DFT results

[r²SCAN+rVV10] C7H13NO2S2 in P2_1: formation energy = -0.26 eV per atom